DFT results

formula & system & functional & remark & dissociation energy at 0 K [eV] \\
\hline
the gas-phase dissociation Ta(NtBu)(NMe2)2⁺ → Ta(NMe2)2 + NtBu⁺ (rearranged) & - & ωB97M-V//ωB97X-D3(BJ) & not checked against measurements & 5.88 \\
the gas-phase dissociation GaH2Br⁻ → GaHBr + H⁻ & - & ωB97M-V//ωB97X-D3(BJ) & not checked against measurements & 3.31 \\
gas-phase dissociation GaMe2(SiMe3)⁺ → GaMe(SiMe3)⁺ + CH3 & - & ωB97M-V//ωB97X-D3(BJ) & not checked against measurements & 1.07 \\
gas-phase dissociation HfH(NMe2)⁺ → HfH⁺ + NMe2 & - & ωB97M-V//ωB97X-D3(BJ) & not checked against measurements; spin-contaminated & 4.44 \\
gas-phase dissociation GeCl3(NHMe)⁻ → GeCl2(NHMe)⁻ + Cl & - & ωB97M-V//ωB97X-D3(BJ) & not checked against measurements & 2.17 \\
gas-phase dissociation 4-NCC6H4NH2⁻ → C7H4N (SMILES N#Cc1cc[c]cc1) + NH2⁻ & parent molecule: 4-aminobenzonitrile & ωB97M-V//ωB97X-D3(BJ) & not checked against measurements; more diffuse functions might bind the anion more; the ion is at best metastable; a dipole-bound anion wouldn't show in this basis & 3.68 \\
gas-phase dissociation ZrCl3(OPh)⁻ → ZrCl3⁻ + OPh & - & ωB97M-V//ωB97X-D3(BJ) & not checked against measurements; a ground state's spin is unsure & 4.13 \\
gas-phase dissociation Si(NH2)(OMe)2⁻ → Si(NH2)(OMe) + OCH3⁻ & - & ωB97M-V//ωB97X-D3(BJ) & not checked against measurements & 2.44 \\